| Crystal | Symmetry | Case | Functional | Remark | Result | experimental value |
|---|---|---|---|---|---|---|
| Ge₂Si₂Ti₃Zr | Pmm2 | at a pressure of 8 GPa | LDA | - | electronic density of states near the Fermi level (within about 0.2 eV) 0.565 states/eV per atom | - |
| AsNbPTa | Pmm2 | uniaxially strained by -1.6% along [010] | r2SCAN | doubtful | electronic density of states near the Fermi level (within about 0.2 eV) 0.128 states/eV per atom | - |
| Al₄Sr | I4/mmm | - | r2SCAN | - | electronic density of states near the Fermi level (within about 0.2 eV) 0.231 states/eV per atom; temperature of fusion (T_fus) 1331 K | melting point = 1040 °C (tetragonal) |
| AuCuO₂ | R3̄m | with the lattice vectors of CuScO₂ | PBEsol | - | electronic density of states near the Fermi level (within about 0.2 eV) 0.760 states/eV per atom; average electron speed at the Fermi level 2.320 10⁵ m/s | - |
| RuB2 | Pmmn | +2.4% biaxial strain in the (001) plane | PBEsol | - | electronic density of states near the Fermi level (within about 0.2 eV) 0.216 states/eV per atom; strain-induced change in total energy 19.23 meV per atom; average in-plane normal stress (+ tensile, − compressive) 13.91 GPa | - |
| MoO2 | I41/amd | - | rev-vdW-DF2 | - | electronic density of states near the Fermi level (within about 0.2 eV) 0.553 states/eV per atom; electron spin polarization in an energy window around EF 63.38 %; largest on-site spin moment 1.621 Bohr magnetons; ΔE (vs. Fd3̄m phase) -71.49 meV per atom | - |
| NiTi₂ | Fm3̄m | - | WC | - | electronic density of states near the Fermi level (within about 0.2 eV) 1.767 states/eV per atom | - |
| Ni₂PdSi₄Ti | Pm | (001)-plane biaxial strain: -1% | LDA | - | electronic density of states near the Fermi level (within about 0.2 eV) 0.564 states/eV per atom; strain-induced change in total energy 1.386 meV per atom; average in-plane normal stress (+ tensile, − compressive) -1.639 GPa | - |
| zirconium nitride | P6₃/mmc | - | rev-vdW-DF2 | - | electronic density of states near the Fermi level (within about 0.2 eV) 0.273 states/eV per atom | - |
| GeSi₃Ti₂V₂ | Pmmm | - | r²SCAN+rVV10 | - | electronic density of states near the Fermi level (within about 0.2 eV) 0.583 states/eV per atom | - |
| Au₃Mn₂Ni₃ | P4̄m2 | - | PBEsol | doubtful | electronic density of states near the Fermi level (within about 0.2 eV) 0.365 states/eV per atom; electron spin polarization in an energy window around EF 4.28 % | - |
| Ni₂PdPt | P2/m | - | r²SCAN+rVV10 | - | electronic density of states near the Fermi level (within about 0.2 eV) 0.630 states/eV per atom; average electron speed at the Fermi level 4.549 10⁵ m/s; electron spin polarization in an energy window around EF -46.99 %; largest on-site spin moment 1.025 Bohr magnetons | - |
| NiCu2Al | R-3m | +0.75% uniaxial strain along [0001] | PBEsol | - | electronic density of states near the Fermi level (within about 0.2 eV) 0.607 states/eV per atom; average electron speed at the Fermi level 4.394 10⁵ m/s; strain-induced change in total energy 0.455 meV per atom; uniaxial stress σ (positive in tension) 1.744 GPa | - |
| NaCl-type gallium arsenide | - | - | PBE+D3(BJ) | - | electronic density of states near the Fermi level (within about 0.2 eV) 0.550 states/eV per atom; average electron speed at the Fermi level 9.550 10⁵ m/s | - |
| HgTi3 | Pm-3m | - | PBE | - | electronic density of states near the Fermi level (within about 0.2 eV) 1.297 states/eV per atom; average electron speed at the Fermi level 2.089 10⁵ m/s | - |
| Al₄PtRh | P4/mmm | uniaxially strained by +4.5% along [100] | LDA | - | electronic density of states near the Fermi level (within about 0.2 eV) 0.420 states/eV per atom | - |
| MoTeO4 | Cmmm | - | PBEsol | - | electronic density of states near the Fermi level (within about 0.2 eV) 0.282 states/eV per atom; electron spin polarization in an energy window around EF 88.33 %; largest on-site spin moment 1.646 Bohr magnetons | - |
| hcp ruthenium | P6₃/mmc | - | WC | doubtful | electronic density of states near the Fermi level (within about 0.2 eV) 0.785 states/eV per atom | - |
| Mn2Co2N | P4/mmm | +1% biaxial strain in the (110) plane | r2SCAN | - | electronic density of states near the Fermi level (within about 0.2 eV) 0.594 states/eV per atom; electron spin polarization in an energy window around EF -15.95 %; largest on-site spin moment 3.144 Bohr magnetons | - |
| Hg2PI | P3m1 | on the lattice of Cd2PI | PBE+D3(BJ) | - | electronic density of states near the Fermi level (within about 0.2 eV) 0.063 states/eV per atom | - |
| Al₂Ir | Fm3̄m | - | LDA (VWN) | - | electronic density of states near the Fermi level (within about 0.2 eV) 0.417 states/eV per atom; average electron speed at the Fermi level 8.479 10⁵ m/s | - |
| Pt | Fm-3m | - | PBE | - | electronic density of states near the Fermi level (within about 0.2 eV) 1.907 states/eV per atom; average electron speed at the Fermi level 4.055 10⁵ m/s; isotropic shear modulus μ (Hill approximation) 48.22 GPa; Young's modulus E in the Hill approximation 135.7 GPa; elastic stiffness constant C11 282.8 GPa; elastic stiffness constant C12 222.0 GPa | shear modulus = 64 GPa (fcc), Young's modulus = 171 GPa (fcc, 293 K, static), C11 = 347 GPa (cubic, single crystal, 298 K), C12 = 251 GPa (fcc) |
| HgPbTe₂ | R3̄m | at a pressure of 2 GPa | r2SCAN | - | electronic density of states near the Fermi level (within about 0.2 eV) 0.323 states/eV per atom; average electron speed at the Fermi level 6.632 10⁵ m/s | - |
| Co₇Mn | P4/mmm | (001)-plane biaxial strain: +2.4% | PBE | - | electronic density of states near the Fermi level (within about 0.2 eV) 1.499 states/eV per atom; electron spin polarization in an energy window around EF -25.04 %; largest on-site spin moment 1.891 Bohr magnetons | - |
| W4NS | I-4m2 | on the lattice of W4CS | PBE | - | electronic density of states near the Fermi level (within about 0.2 eV) 0.870 states/eV per atom | - |
| CN₂TaV₂ | Amm2 | (001)-plane biaxial strain: -2.4% | PBE | - | electronic density of states near the Fermi level (within about 0.2 eV) 0.583 states/eV per atom; strain-induced change in total energy 26.78 meV per atom; average in-plane normal stress (+ tensile, − compressive) -18.92 GPa | - |
| AlAsGaN | P3m1 | - | rSCAN | - | electronic density of states near the Fermi level (within about 0.2 eV) 0.093 states/eV per atom | - |
| fluorite-type Al₂Pt | Fm3̄m | - | PBEsol | - | electronic density of states near the Fermi level (within about 0.2 eV) 0.394 states/eV per atom; average electron speed at the Fermi level 9.947 10⁵ m/s; isotropic shear modulus μ (Hill approximation) 41.17 GPa; Young's modulus E in the Hill approximation 112.4 GPa; elastic stiffness constant C11 184.8 GPa; elastic stiffness constant C12 115.3 GPa | - |
| NbSTe | P6̄m2 | - | PBE | - | electronic density of states near the Fermi level (within about 0.2 eV) 1.126 states/eV per atom | - |
| beta-AlPt | - | - | LAK | - | electronic density of states near the Fermi level (within about 0.2 eV) 0.309 states/eV per atom; average electron speed at the Fermi level 10.75 10⁵ m/s | - |
| Hf₂N₅TiZr₂ | R3̄m | - | rev-vdW-DF2 | doubtful: the k-mesh, or the interpolation on it, may be too coarse | electronic density of states near the Fermi level (within about 0.2 eV) 0.358 states/eV per atom | - |
| Mo₂Zr Laves phase | - | - | PBEsol | - | electronic density of states near the Fermi level (within about 0.2 eV) 0.565 states/eV per atom | - |